Crystal  Space group  Case  Theory  ρ<sub>ab</sub> (phonon-limited, 300 K) [micro-ohm cm]  c-axis electron-phonon resistivity at room temperature [micro-ohm cm]  Electron-phonon coupling constant λ  Electronic MFP λ<sub>e</sub> (T = 300 K) [nm]
BaCaCu  P4/nmm, no. 129  lattice fixed to that of BaCaZn  r2SCAN meta-GGA  44.93  47.88  0.503  4.798
Ti2Nb2N3  I4/mmm  on the lattice of Ti2Mo2N3  DFT (PBEsol)  22.39  22.64  0.512  5.052
Pd4GeSi  P4mm  on the lattice of Ni4GeSi  r2SCAN meta-GGA  10.96  13.74  0.166  27.52
TiNb<sub>2</sub>C<sub>2</sub>  R-3m, no. 166  -  r2SCAN meta-GGA  18.69  22.36  0.224  13.03
YRuIrGa2  I-4m2  -  r2SCAN meta-GGA  45.67  85.59  0.248  7.321
LuPd<sub>2</sub>Ge<sub>2</sub>  I4/mmm, no. 139  -  DFT (PBEsol)  39.23  15.23  0.644  4.794
TiNbSnC  P-6m2  -  r2SCAN meta-GGA  24.45  78.98  0.710  4.423
ScZrInGa  P4mm, no. 99  -  r2SCAN meta-GGA  32.11  84.94  0.491  4.589